Simulation summary

[HSE06-D3(BJ)//r2SCAN+rVV10] amorphous SiO₂ surface bearing 4.1 OH per square nanometer, etch step (*O)3SiF + HCl(g) + H2O(g) → (*O)2SiClF + *OH + H2O(g) (HCl breaking the Si-O back bond, with H2O as the proton's relay), fourfold-coordinated Si, initially 1.58 Å from F and 1.60/1.61/1.63 Å from its O neighbors, 1.63 Å bond dissociates, 1.45 nm² simulation cell (remark: not checked against measurements; one patch of a glass that a learned potential made; one site of one small amorphous model; the reference surface relaxed to a lower form; the surface is metastable, as it has a lower form): E(slab with both reactants co-adsorbed) − E(slab) − ΣE(isolated molecules) = -0.95 eV, energy of the separated products relative to the separated reactants = -0.73 eV, overall reaction energy at the best site identified (reactants and products both separated) = -0.79 eV, adsorbed product complex energy with respect to the isolated reactants = -1.50 eV, desorption energy of the gas-phase product = 0.77 eV